Computed values

| Crystal | Case | Functional | Remark | Parent bulk phase energy with the monoclinic (P21/c) bulk set to zero [meV per cation] |
|---|---|---|---|---|
| substrate-free HfO₂ film 8 cation layers thick, cut parallel to the (100) plane of the tetragonal P42/nmc crystal | each surface loses 2 O per 37 Å² cell and gains 2 F per O lost, hkl referred to a 3.6 × 3.6 × 5.2 Å cell | r²SCAN+rVV10 | not checked against measurements | 127.8 |
| freestanding ZrO₂ thin film with (111) surfaces and 8 cation layers derived from the cubic P-43m structure | clean slab with symmetry constraints | r²SCAN+rVV10 | not checked against measurements | 88.4 |